Simulation summary

| crystal | case | method | remark | ¹⁷O C_Q [MHz] |
|---|---|---|---|---|
| amorphous phase of InGaZnO₄ (3 K/ps quench) | O atom (bonded to 2 In and 1 Ga; 3.25 Å from the defect) at an O vacancy holding one H (charge -1; as H on metal; the missing O was bonded to 1 In and 2 Ga; nearest metals Ga at 1.6 Å, In at 1.6 Å, Ga at 2.2 Å, In at 3.1 Å and Ga at 3.6 Å) | HSE06 on r²SCAN geometries | such values missed their lab check; a learned potential made the glass; metals trap two of the electrons, and in HSE06 such forms are almost never as stable as charge +1 | 5.13 |